Simulation summary

| compound | symmetry | system | functional | remark | result |
|---|---|---|---|---|---|
| gaseous In(NMe3)⁻ | - | triplet, anion of: (trimethylamine)indium | PBE0-D3(BJ)//ωB97X-D3(BJ) | the singlet is spin-contaminated, so the true gap is probably about twice this; more diffuse functions might bind the anion more; the ion is at best metastable | electronic energy of the singlet relative to the triplet 0.14 eV |
| β-silicon nitride | - | interstitial H (H_i), net spin 0 μB at charge +1 and 1 μB at charge 0, in a metastable form at charge +1 | DD-r2SCAN | a lower electronic state was found; one charge is never the lowest (negative U); one vibration describes it poorly; from an extrapolated curve; such values missed their lab check | Huang Rhys factor (charge 0, from the geometry of charge +1) 40 |
| a 6-atom Rh cluster on TiN(111), with a full layer of O in the places of the next N | - | lowest form found, unreacted with the surface | RPBE | the same calculation in r2SCAN+rVV10 missed its lab check; rests on an intact structure that is metastable against reacting with the surface; the program warned about an electronic state; a cluster changed between flat and heaped in this method; its magnetic state differs between methods; an idealized termination | binding energy per atom against isolated adatoms (positive if bound) 1.46 eV; energy to detach one atom as an isolated adatom 2.84 eV; energy per atom relative to the bulk metal 1.93 eV; binding energy per atom against free atoms (positive if bound) 3.06 eV; energy to split into adsorbed clusters of 4 and 2 atoms 3.83 eV; energy to split into adsorbed clusters of 3 and 3 atoms 4.70 eV |
| gas-phase ion-pair formation e⁻ + MgMe(OH) → MgMe⁺ + OH⁻ + e⁻ | - | - | CCSD(T)//ωB97X-D3(BJ) | not checked against measurements | thermochemical threshold energy at 0 K 9.64 eV |
| the reaction MoCp(CO)(NO)* → MoCp(NO)* + CO* on Mo(111) | - | - | RPBE//rev-vdW-DF2 | a reactant or product has no intact minimum; further bonds break past the saddle | activation barrier from the adsorbed reactant 0.55 eV |
| rock salt AlN with Zn on 4.17% of the cation sites and Ta on 2.08% of the cation sites | - | stress-free, one quasi-random Al45Zn2TaN48 cell | r2SCAN+rVV10 | - | volume per cation site 16.73 Å³ |
| antipolar o-ZrO2 (Pbca) | - | clamped to the polar phase's (001) plane at +3% biaxial strain, in its own lowest orientation | HSE06 on r2SCAN+rVV10 geometries | not checked against measurements | theoretical band gap 5.25 eV |
| rhodium metal | #225 | Bi at a substitutional site (Bi_Rh) | r2SCAN + defect scattering theory | - | residual resistivity in the dilute limit 3.69 μΩ cm per at.% |
| B4 zinc oxide | - | substitutional N on the O site (N_O) | r2SCAN | the spin is unsure | unpaired electrons (charge +1) 2; unpaired electrons (charge 0) 1; unpaired electrons (charge -1) 0.0; local moment on the N atom (charge +1, in its PAW sphere) 0.54 μB; local moment on the N atom (charge 0, in its PAW sphere) 0.38 μB |
| Mn on Mo's site beside a vacancy of Se in free-standing monolayer 2H-MoSe2 | - | - | dielectric-dependent range-separated hybrid r2SCAN | - | most stable charge with Fermi level in mid gap 0.00 e; highest stable charge 1 e; lowest stable charge -1 e |
| pristine Ru(0001) | - | isopropoxodimethylaluminium adsorbed on a full inhibitor layer of butanethiol (bound by BuSH → C4H9S* + ½ H2; 5.7 per nm²), 1.57 nm² cell | rev-vdW-DF2//r2SCAN+rVV10 | not checked against measurements | molecular adsorption energy (negative if bound) -0.38 eV |
| Mo in place of one Rh atom 0.2 Å below the Al/Rh-terminated RhAl(110) surface | - | - | RPBE on rescaled rev-vdW-DF2 geometries | the same calculation in rev-vdW-DF2 missed its lab check on pure metals | substitution energy (Mo taken from solid Mo, Rh returned to solid Rh) 2.75 eV; segregation energy (from the like site 4.3 Å deep, negative if this site is favored) 0.17 eV |
| otherwise H-covered Si(001)-2×1 | - | band of the antisymmetric deformation of SiH3 bonded to Ge (2 modes per cell) at the reacting site after the step SiH3Cl(g) → SiH3* + Cl* (at the two atoms of one dimer (bare Ge and bare Ge)), 2.4 nm² cell | PBEsol | not checked against measurements; the product may have lower forms | infrared intensity (per cell, field normal to the surface) 1.6 km/mol |
| gaseous Fe(CO)3(PH3)⁻ | - | anion of: tricarbonyl(phosphine)iron | ωB97M-V//ωB97X-D3(BJ) | - | ground-state spin multiplicity 2 |
| amorphous Al2O3 with 7.2 OH per nm² | - | N atom (in C8H25MoN4; bonded to 2 C and Mo; one of 2 alike) of reacted Mo(NMe2)4 (turned into C8H25MoN4 (with H from the slab, on O)), coverage 0.90 per nm² | PBEsol ΔSCF on r2SCAN+rVV10 geometries | not checked against measurements; one small patch, and a learned potential made the glass; the surface is metastable, as it has a lower form; other products may be lower | core-level N 1s binding-energy shift (relative to N bonded to 2 C and Mo in gaseous Mo(NMe2)4) 0.78 eV |
| gaseous SiH2(OH)2 | - | name: dihydroxysilane | B2GP-PLYP-D3(BJ)//ωB97X-D3(BJ) | not checked against measurements | vertical ionization energy 11.67 eV; adiabatic ionization energy 10.55 eV |